Computed values

r²SCAN+U gives a (110)-oriented surface of CoCrO4 in Cmcm (top layer O, then Cr and 2 O, from the bulk band edges) an electron affinity χ of 6.84 eV.
r²SCAN with HSE06 band edges gives Ba vacancy in BaSrCu2Se2F2 in P4mm (in the growth that favours it most) (remark: further charges may be stable) a formation energy for E_F in the middle of the band gap of -0.36 eV.